Zn4SeS3 (space group P-43m), Cu on Zn's site, an ordered alloy
functional: DD-RSH-CAM
remark: less sure for a partly filled d or f shell; this method missed its lab check
transition level above valence band (0/-1): 2.11 eV
transition level below conduction band (0/-1): 1.60 eV

Ru_i in amorphous SrTiO3, mean over cells' lowest sites
functional: PBEsol on r2SCAN geometries
remark: not checked against measurements; a learned potential made the glass; this method may prefer other sites
transition level above valence band (+4/+3): 0.87 eV
transition level above valence band (+3/+2): 1.37 eV
transition level above valence band (+2/+1): 1.48 eV